Simulation summary

| Formula | Symmetry | Case | Functional | Remark | Surface energy [J/m²] |
|---|---|---|---|---|---|
| (110) tetragonal Rh$_{3}$Ti$_{2}$Y surface | #123 | 8.7 Å film | r2SCAN | - | 1.61 |
| monoclinic RbSnCl$_{3}$ (rubidium trichlorostannate) | #11 | (100) facet, 11.0 Å film | r2SCAN | - | 0.13 |
| (110) tetragonal Ga$_{3}$Ti$_{2}$ surface | #83 | 17.6 Å film | HSE06 | doubtful: it includes the strain energy of another functional's geometry | 2.19 |
| (010) orthorhombic In$_{2}$Ca$_{2}$SrGe surface | #63 | 5.8 Å film | PET-MAD-S 1.6 (machine-learned potential) | - | 0.46 |